Computed values

Formula & System & Theory & Remark & Result \\
\hline
amorphous In-Zn oxide (In:Zn = 2:1) & O atom (bonded to 3 In and 1 Zn; 3.19 Å from the defect) at an O vacancy (charge +2; the missing O was bonded to 2 In and 2 Zn; nearest metals Zn at 2.0 Å, In at 2.2 Å, Zn at 2.3 Å, In at 2.4 Å and In at 3.6 Å) & r²SCAN & such values missed their lab check; a learned potential made the glass; includes a lasting rearrangement of the glass & ¹⁷O quadrupole coupling constant (C_Q) 3.57 MHz; EFG asymmetry parameter η 0.83 \\
amorphous GaZnO_x (Ga/Zn = 1/1) & O atom (bonded to 3 Ga; 3.11 Å from the defect) at interstitial H (charge -1; as a hydroxyl; nearest metals Ga at 2.5 Å, Zn at 2.6 Å, Zn at 2.7 Å, Ga at 2.7 Å and Ga at 3.6 Å) & r²SCAN & such values missed their lab check; a learned potential made the glass; metals trap two of the electrons; includes a lasting rearrangement of the glass & ¹⁷O quadrupole coupling constant (C_Q) 5.00 MHz; EFG asymmetry parameter η 0.73 \\
amorphous In-Zn oxide (In:Zn = 5:1) & O atom (bonded to 3 In and 1 Zn; 3.10 Å from the defect) at an O vacancy holding one H (charge +1; as H on metal; the missing O was bonded to 1 In and 2 Zn; nearest metals Zn at 1.8 Å, Zn at 1.9 Å, In at 2.0 Å, In at 3.2 Å and In at 3.7 Å) & LAK on r2SCAN geometries & such values missed their lab check; a learned potential made the glass & ¹⁷O quadrupole coupling constant (C_Q) 1.44 MHz \\
amorphous GaZnO_x (Ga/Zn = 1/2) & O atom (bonded to 2 Ga and 1 Zn; 3.08 Å from the defect) at an O vacancy (charge 0; the missing O was bonded to 1 Ga and 2 Zn; nearest metals Ga at 1.5 Å, Zn at 1.5 Å, Zn at 2.1 Å, Ga at 3.2 Å and Zn at 3.4 Å) & r²SCAN & such values missed their lab check; a learned potential made the glass & ¹⁷O quadrupole coupling constant (C_Q) 5.54 MHz; EFG asymmetry parameter η 0.58 \\
amorphous In-Ga-Zn oxide (In:Ga:Zn = 1:2:1) & O atom (bonded to 1 In, 1 Ga and 1 Zn at 1.84 to 2.10 Å), defect-free, quenched sample 8 & r²SCAN & such values missed their lab check; a learned potential made the glass & ¹⁷O quadrupole coupling constant (C_Q) 4.78 MHz; EFG asymmetry parameter η 0.49 \\
amorphous InGaO_x (In/Ga = 2/1) & O atom (bonded to 2 In and 2 Ga; 3.88 Å from the defect) at an O vacancy (charge 0; the missing O was bonded to 3 In; nearest metals In at 1.6 Å, In at 1.9 Å, In at 2.3 Å, In at 3.3 Å and In at 3.5 Å) & r²SCAN & such values missed their lab check; a learned potential made the glass & ¹⁷O quadrupole coupling constant (C_Q) -1.21 MHz; EFG asymmetry parameter η 0.48 \\
amorphous In-Ga-Zn oxide (In:Ga:Zn = 2:3:1) & O atom (bonded to 1 In and 2 Ga; 3.34 Å from the defect) at interstitial H (charge +1; as a hydroxyl; nearest metals Ga at 2.4 Å, Ga at 2.7 Å, Ga at 2.7 Å, Ga at 3.4 Å and In at 3.5 Å) & r²SCAN & such values missed their lab check; a learned potential made the glass & ¹⁷O quadrupole coupling constant (C_Q) 5.99 MHz; EFG asymmetry parameter η 0.29 \\
amorphous GaZnO_x (Ga/Zn = 2/1) & O atom (bonded to 2 Ga and 1 Zn; 3.26 Å from the defect) at an O vacancy (charge 0; the missing O was bonded to 3 Ga; nearest metals Ga at 1.3 Å, Ga at 1.8 Å, Ga at 2.9 Å, Zn at 3.4 Å and Ga at 3.5 Å) & LAK on r2SCAN geometries & such values missed their lab check; a learned potential made the glass; includes a lasting rearrangement of the glass & ¹⁷O quadrupole coupling constant (C_Q) 5.10 MHz \\